Calculated properties

Calculations on tetragonal HfNb2VC4 (I4/mmm, no. 139) with PET-MAD-S 1.6 (machine-learned potential) yield a single-crystal elastic constant C44 of 132.6 GPa, a VRH Poisson's ratio of 0.230, a vL (polycrystal) of 7.445 km s⁻¹, a transverse elastic wave velocity in the polycrystal of 4.410 km s⁻¹ and a θD^el of 654.0 K.
Calculations on orthorhombic VWAl (Cmcm, no. 63) with r2SCAN meta-GGA yield a unit-cell parameter a of 3.137 Å, a b of 12.99 Å, a unit cell dimension c of 4.272 Å, a calculated density of 9.991 g/cm3 and an avg. NN distance rNN of 2.646 Å.
Calculations on cubic MgScCu4 (F-43m, no. 216) (under uniaxial strain of +1% in the [111] direction) with SevenNet-l3i5 (machine-learned potential) yield a softest optical mode frequency at q = 0 (negative if unstable) of 89.90 cm⁻¹.
Calculations on rhombohedral TiV5C3 (R3, no. 146) with r2SCAN+SOC yield a density of states within about 0.2 eV of the Fermi energy of 0.678 states/eV per atom.
Calculations on Heusler TaRu2Al (Fm-3m) with BEEF-vdW (remark: without LO-TO splitting) yield a maximum zone-center phonon frequency (no LO-TO splitting) of 296 cm⁻¹.
With HSE03, we obtain for monoclinic Cu2Te2S (C2/m, no. 12) a calculated band gap of 0.00 eV.
With TM, we obtain for orthorhombic Na2GeBr2Cl2 (Cmmm, no. 65) (remark: doubtful: the cell and its end members may not have kept one structure) a ΔE_mix vs. Cmmm Na2GeBr4 and Cmmm Na2GeCl4 of -11.43 meV per atom.
Calculations on LaNiAuGa (R3m) with r2SCAN meta-GGA yield a cell volume per atom of 20.5 Å3/atom.
With SCAN, we obtain for cubic Mg3Ga (Pm-3m, no. 221) a cell volume per atom of 20.0 Å3/atom.
Calculations on L12 CrNi3 (uniaxially strained by +2% along [001], zero transverse strain) with HSE06 hybrid DFT yield a calculated band gap of 0.00 eV.
With MACE-MPA-0 (machine-learned potential), we obtain for rhombohedral CsNa2P (R3m, no. 160) a cell volume per atom of 34.0 Å3/atom.
With mBEEF, we obtain for tetragonal CdAg5 (P4/mmm, no. 123) a density of states within about 0.2 eV of the Fermi energy of 0.268 states/eV per atom.